Calculated properties

Within PBEsol on HSE06 geometries, a nearest-neighbor V_O–Ga_Zr pair in monoclinic zirconium oxide (charge 0, spin 1/2, on the O site with 3 Zr at a mean 2.09 Å, about C1 symmetry, nucleus: Zr with 6 O at 2.04 to 2.26 Å, with the most spin) (remark: hardly checked against measurements for such a metal; this charge is never the stable one; the orbital term is left out, and may be large; the isotropic part lacks core polarization) is found to have a b(⁹¹Zr) (axial hf coupling, A∥ = a + 2b) of -12.1 MHz.
Argon hopping between interstitial positions in TaC (tantalum(IV) carbide) (space group Fm-3m, #225) (at rest Ar takes a site of C and pushes that atom out, under 1 bar of Ar, as if the solution stayed dilute and no compound formed) was studied in r2SCAN + harmonic transition-state theory (remark: not checked against measurements; the small cell strains the interstitial, raising its energy; the small cell strains the saddle, raising its energy; a lower path may have been missed), where its log₁₀[Φ/(atoms m⁻¹ s⁻¹)] at 100 °C equals -224.5, its log₁₀[Φ/(atoms m⁻¹ s⁻¹)] at 400 °C equals -117.7 and its log₁₀[Φ/(atoms m⁻¹ s⁻¹)] at 800 °C equals -68.1.
Within RPBE-D3(0) on r2SCAN+rVV10 geometries, one Si atom on unsupported monolayer graphene containing a six-atom ring vacancy with substitutional O at its 6 edge sites (at the transition state for passing through) (remark: bonds of the sheet break open) is found to have a total magnetic moment μ_tot (spin contribution) of 1.98 Bohr magnetons.
the reaction Ir(hfac)(CO)2* → Ir(hfac)(CO)* + CO* on Ir(111) precovered with 6.2 CH3 per nm² (1.61 nm² cell, hfac: hexafluoroacetylacetonate) was studied in harmonic transition-state theory on rev-vdW-DF2 (remark: this method missed its lab check on clean surfaces' barriers; may be too fast, as any rise to the separated fragments isn't counted), where its log10(k_1/s⁻¹), forward step, T = 200 °C equals 10.0, its log10(k_1/s⁻¹), forward step, T = 300 °C equals 10.5, its log10(k_1/s⁻¹), forward step, T = 400 °C equals 10.9 and its log₁₀ of the reaction probability per gas-surface collision at 300 °C, without blocking by the layer equals 0.0.
A Zn atom (bonded to 4 O; 2.43 Å from the defect) at an O vacancy with one H 2.6 Å away (charge -1; as H on metal; the missing O was bonded to 1 Ga and 2 Zn; the metals nearest to the vacant site are Zn at 1.4 Å, Zn at 1.5 Å, Zn at 1.8 Å, Ga at 2.5 Å and Zn at 2.9 Å) in amorphous Ga-Zn oxide (Ga:Zn = 1:5) was studied in DFT-r2SCAN (remark: not checked against measurements; a learned potential made the glass; it may ionize in a larger cell; metals trap two of the electrons, and in HSE06 such forms are almost never as stable as charge +1; without the cell's charged background, about 0.2 eV higher per unit of positive charge; with the core hole its sign may differ), where its Zn 1s XPS binding energy shift (initial-state approximation) referenced to the mean of all Zn sites in the defect-free film equals 0.10 eV and its initial-state ΔBE(Zn 1s) vs. the same atom without the defect equals 0.19 eV.
2H-MoS2 (P63/mmc) with O on 2.08% of the S sites (7.7×10²⁰ cm⁻³) (bulk layered crystal, periodic array of neutral dopants, at the undoped r2SCAN+rVV10 lattice, no spin-orbit coupling) was studied in LAK on r2SCAN+rVV10 geometries (remark: not checked against measurements), where its E_K − E_c in the undoped host equals 0.040 eV and its change in the K-point conduction valley energy measured from the band edge due to doping equals -0.072 eV.
Within ωB97X-D3(BJ), the exit-channel complex of the gas-phase Ta(CH3)3Cl2 + CF3 → Ta(CH2)(CH3)2Cl2 + CHF3 abstraction (doublet) is found to have a ΔS with respect to the free reactants at 298 K and 1 bar of -125.0 J/(mol K), an overall charge on the first reactant's atoms by Hirshfeld (stockholder) partitioning of 0.05 e and a net spin population (α − β) on the first reactant moiety of 1.00.
Within DFT-HSE06, Si-site La near the boundary between SiO2 and polar-face 4H-SiC (0.9 Å into the 4H-SiC from interface 2, the C face, (000-1), of 4H-SiC against SiO2, at a site bonded to 4 C) (remark: one site in one model; includes a wider rearrangement of the stack) is found to have a +1/0 CTL referenced to the 4H-SiC VBM of 0.81 eV, a (+1/0) level below E_C of 4H-SiC of 2.33 eV, a (+1/0) charge transition level above the VBM of amorphous SiO2 of 3.16 eV, an energy from the +1/0 transition level up to the amorphous SiO2 CBM of 4.31 eV, a 0/-1 CTL referenced to the 4H-SiC VBM of 1.84 eV and a (0/-1) level below E_C of 4H-SiC of 1.29 eV.
an O vacancy near the interface of HfO2/SiO2 on the Si(110) substrate (0.1 Å into the amorphous HfO2 from interface 2, the first interface of SiO2 with HfO2, total charge +1, reaction: H in the O vacancy → the vacancy + H on a nearby anion) was studied in DFT-r2SCAN (remark: one path at one site in one model; an end point may not be fully relaxed; the path dips below its end; not checked against measurements), where its reverse barrier equals 1.05 eV and its E_FS − E_IS equals 2.43 eV.
Within DFT-HSE06, a vanadium substitutional on gallium in GaP (gallium monophosphide) (net spin 2 μB at charge 0 and 3 μB at charge -1) is found to have an E(-/0) - E_VBM of 1.60 eV and an E_CBM - E(-/0) of 0.65 eV.
Within LAK on r2SCAN geometries, an O atom (bonded to 3 In and 1 Zn; 2.78 Å from the defect) at interstitial H (charge -1; as H on metal; nearest metals Ga at 1.7 Å, In at 1.9 Å, Ga at 2.8 Å, Ga at 3.0 Å and Ga at 3.0 Å) in a-In–Ga–Zn–O with cation ratio In:Ga:Zn = 2:3:1 (remark: such values missed their lab check; a learned potential made the glass; usually not the lowest form at this charge) is found to have a ¹⁷O QCC (C_Q) of 2.78 MHz.
the gas-phase protolysis AlCl3 + HBr → AlBrCl2 + HCl was studied in transition-state theory with Eckart tunneling on ωB97M-V//ωB97X-D3(BJ) (remark: this method missed its lab check on rates; overstated, as the saddle lies below the reactants), where its log10 per-collision reaction probability (HPL, 100 °C) equals -2.8, its log10 per-collision reaction probability (HPL, 200 °C) equals -3.0, its log10 per-collision reaction probability (HPL, 300 °C) equals -3.0 and its log10 per-collision reaction probability (HPL, 400 °C) equals -3.1.
Within r2SCAN+rVV10, a short-circuited stack of SrO-terminated SrRuO3(001) bottom electrode, tetragonal P4mm BaTiO3 (001) film and Al(001) top electrode (17 cation planes thick, ending in TiO2, cubic perovskite SrRuO3 and fcc Al strained to fit the film, abrupt single-domain model, polarized away from the top interface) (remark: not checked against measurements; an electrode reconstructed; carriers spilled into the film in r2SCAN+rVV10, so barriers and fields reflect a pinned band edge, not the interface) is found to have a normalized out-of-plane polarization P/P_bulk in the middle of the film of 109 %.
the aqueous cleavage of the Si-N bond of Si(NHSiH3)(OH)2-NHSiH3 (a cluster model of silicon nitride) by HF with HCl (3 further explicit waters, etchant at 1 mol/L, its parts already together, associative path) was studied in r2SCAN-D4/SMD//B3LYP-D4 (remark: this method missed its lab check; ωB97M-V's Si-N barriers are far below those from measured etch rates), where its Gibbs free energy barrier at 25 °C (largest rise from the reactants or any preceding minimum) equals 25.1 kJ mol⁻¹ and its log10 of the reaction rate per bond in 1/s from the Eyring equation at 25 °C with the preassociated etchant complex at 1 M equals 8.4.
Ti(C6H6)2 on Si-terminated C54 TiSi2(111) with 13.2 preadsorbed H atoms per nm² (1.82 nm² cell) was studied in RPBE//rev-vdW-DF2 (remark: the same calculation in rev-vdW-DF2 missed its lab check on clean surfaces; the surface itself rearranges; the layer rearranges into a lower form than its reference; the layer has a lower arrangement that the search missed; the search may have missed a lower arrangement of the layer; may include a further rebuilding of the surface), where its adsorption energy ΔE_ads (exothermic negative) equals 0.30 eV.
a single zinc adatom at an A-type step, with its square microfacet, on Ag(111) was studied in r2SCAN+rVV10 (remark: this method missed its lab check on metal adatoms), where its adatom adsorption energy at the lower step edge, referenced to the isolated atom (negative if bound) equals -1.679 eV.
Within rev-vdW-DF2, subsurface O interstitial at the Si-terminated ZrSi2(021) surface (axes c < a < b, the most weakly bound atom of an adsorbed layer of 4.9 O atoms/nm² (3 per cell), with the others left on the surface, most stable site 2.58 to 5.16 Å deep) is found to have a vibrational wavenumber of O in the frozen host (lowest of its three modes) of 221 cm^-1, an O vibrational frequency (second highest of three modes, frozen lattice) of 395 cm^-1 and a frozen-host frequency of the hardest of the three vibrational modes of the oxygen atom of 716 cm^-1.
gaseous TiCl3(Me-amd) (name: trichloro(N,N'-dimethylacetamidinato)titanium) was studied in r2SCAN-D4//ωB97X-D3(BJ) (remark: not checked against measurements), where its vertical ionization energy equals 8.44 eV, its AIE equals 7.93 eV, its vertical electron affinity (VEA) equals 1.26 eV, its EA (adiabatic) equals 1.73 eV and its vertical detachment energy (VDE) of the anion equals 2.12 eV.
Within DFT-r2SCAN, an O atom (bonded to 1 Ga and 3 Zn; 2.77 Å from the defect) at an O vacancy holding two H (charge 0; as two H on metals; the missing O was bonded to 2 Ga and 1 Zn; nearest metals Zn at 1.7 Å, Ga at 2.3 Å, Ga at 2.3 Å, Zn at 3.4 Å and Ga at 3.4 Å) in amorphous GaZnO_x (Ga/Zn = 1/2) (remark: not checked against measurements; a learned potential made the glass; with the core hole its sign may differ) is found to have an O 1s XPS binding energy shift (initial-state approximation) referenced to the mean of all O sites in the defect-free film of 0.46 eV and an initial-state ΔBE(O 1s) vs. the same atom without the defect of 0.01 eV.
the reaction Mo(PhEt)2* → Mo(PhEt)* + PhEt* on Mo(110) precovered with 4.6 O per nm² (1.75 nm² cell, PhEt: ethylbenzene) was studied in harmonic transition-state theory on RPBE//rev-vdW-DF2 (remark: the path may rise further; any barrier to entering the layer is left out; only an estimate, as no saddle converged; may be too fast, as any rise to the separated fragments isn't counted), where its log₁₀ of the reaction probability per gas-surface collision at 300 °C, without blocking by the layer equals -18.5.
Within DFT-PBEsol, P-doped wurtzite GaN (2.08% anion substitution) (stress-free, Ga48PN47 cell, single domain) (remark: the same calculation in r2SCAN+rVV10 missed its lab check) is found to have a piezoelectric coefficient d33 of 2.6 pm/V, a piezoelectric coefficient d31 of -1.4 pm/V, a piezoelectric coefficient d15 of -3.1 pm/V and an effective d33,f of a film clamped by its substrate, along c of 1.91 pm/V.
Within DFT-HSE06, Sn_Si in alpha-trisilicon tetranitride (on the 6c site with 4 N neighbours at a mean 1.74 Å, with the pure elements as reservoirs) (remark: not checked against measurements) is found to have an energy of formation for net charge -4 with the electron chemical potential at the VBM of 25.36 eV.
Within HSE06 ΔSCF, a Si atom (bonded to 1 H at 1.51 Å, 1 O at 1.67 Å and 2 Si at 2.34 to 2.37 Å; bonded to the added H; 0.5 Å into the Si from the interface) at an O vacancy with added 2 H (charge 0; at the interface) in a stack of HfO2 on Si(001) (remark: atoms' shifts narrowly missed their lab check; one small model of the interface; the frozen core made Si's shifts 12% too large in test molecules) is found to have a Si 2p core-level binding-energy shift ΔE_B from the average peak position inside the pristine silicon of 1.24 eV.
Within optB88-vdW//rev-vdW-DF2, atomic Cl adsorbate on Si-terminated NiSi2(111) with a preadsorbed Cl density of 9.5 per nm² (1.15 nm² cell) (remark: the same calculation in rev-vdW-DF2 missed its lab check on clean surfaces; the surface itself rearranges) is found to have an adsorption energy ΔE_ads (exothermic negative) of -2.51 eV and a weakening of adsorption relative to the clean surface (positive if weaker) of 1.05 eV.
the electrode reaction [WO2Cl(OH)2(H2O)]⁻ + H⁺ + e⁻ ⇄ [WOCl(OH)3(H2O)]⁻ (aqueous) was studied in LC-ωPBE-D3(BJ)/SMD//B3LYP-D4 with no outer waters (remark: the same calculation in ωB97M-V/SMD missed its lab check; the method's mean absolute error on like measurements is 0.44 V), where its standard electrode potential vs SHE equals -0.29 V.
An O atom (bonded to 2 In and 2 Zn at 1.97 to 2.15 Å) in a-In–Ga–Zn–O with cation ratio In:Ga:Zn = 2:1:3 (defect-free, quenched sample 7) was studied in DFT-r2SCAN (remark: such values missed their lab check; a learned potential made the glass), where its ¹⁷O QCC (C_Q) equals 2.03 MHz and its asymmetry parameter η of the electric field gradient tensor equals 0.62.
A surface Pt atom (bonded to 9 Pt, and to O of the adsorbate; level with the adsorbate-free surface's top heavy atom; one of 2 alike) beside intact adsorbed OH on uncovered (111) face of platinum (coverage 0.94 per nm²) was studied in r2SCAN on r2SCAN+rVV10 geometries, where its Q_Bader of Pt (ground state) equals 0.15 e and its QTAIM charge of Pt in the presence of the core hole, including the hole's charge equals 0.17 e.
Within r2SCAN + harmonic transition-state theory, a Si dangling bond (backed by three Si, a centre of the Pb family) near the interface of SiO2 on Si0.75Ge0.25(110) strained to Si (0.9 Å into the Si0.75Ge0.25 from interface 1, total charge 0, reaction: Si-H + H′2 → Si-H′ + HH′) (remark: one path at one site in one model; only H's modes are counted; no tunnelling; the same calculation in HSE06 missed its lab check) is found to have a k_H/k_D for the forward reaction at 125 °C of 2.3, a k_H/k_D for the forward reaction at 400 °C of 2.1, a reverse H/D kinetic isotope effect at 125 °C of 2.4 and a reverse H/D kinetic isotope effect at 400 °C of 2.2.
Within r2SCAN+rVV10//rev-vdW-DF2, adsorbed C2H5 on Me-amd-precovered (3.1 nm⁻²) Ru(0001) (1.59 nm² cell, Me-amd: N,N'-dimethylacetamidinate) (remark: the same calculation in rev-vdW-DF2 missed its lab check on clean surfaces; the clean surface's cell may differ in width) is found to have a weakening of adsorption relative to the clean surface (positive if weaker) of 0.75 eV.
Within DFT-r2SCAN, polar orthorhombic (Pca21) ZrO2 with In on 6.25% of the cation sites and compensating vacancies on 1.56% of the O sites ((111) film at 0% biaxial strain, one quasi-random Zr30In2O63 cell, uniform polarization reversal with the polar and spacer layers swapping roles) (remark: not checked against measurements) is found to have an energy barrier to polarisation reversal, ΔE_b of 34.5 meV per formula unit, an energy of the switched state referenced to the as-built state, dopants staying on the same sites of 9.5 meV per formula unit and a spontaneous polarization P_s (half the switched charge along c) of 47.7 μC/cm2.
pyridine adsorbed on fluorinated α-Al2O3(0001), with 5.1 terminal F and 5.1 bridging F per nm² (coverage 0.73 per nm², intact) was studied in HSE06-D3//r2SCAN+rVV10 (remark: not checked against measurements; a bond of the surface opens), where its adsorbate binding energy E_b (more negative = stronger binding) equals -1.90 eV.
Within r2SCAN+rVV10, P21/c monoclinic ZrO2 with cation-site Sc (6.25%) and anion-site Cl (3.12%) (stress-free, one quasi-random Zr30Sc2O62Cl2 cell) (remark: not checked against measurements) is found to have a calculated E_gap (counting any defect levels) of 4.2 eV.